Task: estimate the r2SCAN meta-GGA result for monoclinic AgBSe2 (Cc, no. 9) (at a pressure of 2 GPa) (remark: without LO-TO splitting).
Answer: top optical phonon 820 cm⁻¹

Q: What does r2SCAN meta-GGA give for hexagonal Al2GaN3 (P6_3mc, no. 186) (biaxially strained by +1% in the (0001) plane) (remark: without LO-TO splitting)?
A: The top optical phonon is 858 cm⁻¹.